* B in Si(001) at −4% strain under Sb at Δμ = −0.35 eV: LDA surface energy 0.893 J/m², mean surface stress -0.547 N/m, distance to a phase boundary 0.44 eV, segregation energy 0.676 eV
* cubic Ra3SbN(110) surface [Pm-3m, #221], another termination: r2SCAN+rVV10 surface energy 0.85 J/m2
* tetragonal RbLiSe [P4/nmm, #129], H at an interstitial site (H(i)): the study of a defect (r2SCAN+rVV10, against HSE06's band edges) defect's formation energy in mid-gap, under the growth that favours it 2.02 eV
* trigonal Ta6C2N(20-21) surface [P-31m, #162]: DFT (r2SCAN) work function 3.56 eV
* rhombohedral InAsO3 [R-3, #148]: DD-RSH-CAM calculated band gap by DD-RSH-CAM 1.35 eV
* SiGe on Ge at −2.5% strain, with Si–Si pairs: DFT (PBEsol) size of the barrier's strain 0.385 %
* rhombohedral EuSiF [R-3m, #166], U: 5, valence: 2: r2SCAN+U, with Eu²⁺ and U = 5 eV band gap with the 4f electrons by r2SCAN+U 0.00 eV
* GaAs: GaAs with 1 B and 2 H added, and 1 Ga removed, in charge state −2, structure bd2db5: PBEsol energy from the start -0.49 eV